Computed values

Within MACE-MPA-0 (machine-learned potential), Sn4SiGe5 in Imm2 (-1.5% uniaxial deformation along [010]) is found to have an energy relative to the unstrained cell of 1.161 meV/atom and a uniaxial stress, positive in tension of -0.911 GPa. A 2D sheet of lead(II) oxide (PbO) was studied in PBE, where its ionization energy equals 4.5 eV. Within HSE06@PBE, InGaAl2O6 in Cm is found to have a calculated smallest direct gap of 3.893 eV. Within r2SCAN, Cu6SeS5 in Cm ((010) in-plane biaxial strain of -1.6%) is found to have a volume of 17 Å³/atom. Within PET-OMat-S (machine-learned potential), TiV2NbO8 in Cmmm is found to have a volume of 11 Å³/atom. Ca2BiTaO6 in P4/mmm was studied in MACE-MPA-0 (machine-learned potential), where its volume equals 15 Å³/atom. Within PBEsol, W2V2Ge3Si5 in Pm is found to have a volume of 14 Å³/atom. WMoAl10 in P312 (-0.5% uniaxial deformation along [11-20]) was studied in EAM (force field), where its volume equals 17 Å³/atom. Within rev-vdW-DF2, CuZnO2 in P4/nmm (remark: doubtful) is found to have a density of states within about 0.2 eV of the Fermi level of 0.273 states/eV per atom. GeSi7 in Cm (P = 1 GPa) was studied in PET-MAD-S 1.6 (machine-learned potential) (remark: without LO-TO splitting), where its highest zone-center phonon frequency equals 510 cm-1. β-lithium aluminide in Fd-3m (P = 5 GPa) was studied in r2SCAN, where its lattice constant a equals 6.155 Å, its density equals 1.933 g/cm³, its mean distance to the nearest neighbour equals 2.665 Å, its shortest distance from Al to its first shell of neighbours equals 2.665 Å, its longest distance from Al to its first shell of neighbours equals 2.665 Å and its change in volume equals -8.010 %. In experiments on LiAl (δ, cubic, Fd-3m) at ambient pressure, the density is 1.725 g/cm³. In experiments on LiAl (δ, cubic, Fd-3m) at ambient pressure, a = 6.37 Å. Within SevenNet-0 (machine-learned potential), Sb2Os2O7 in Fd-3m is found to have a volume of 12 Å³/atom.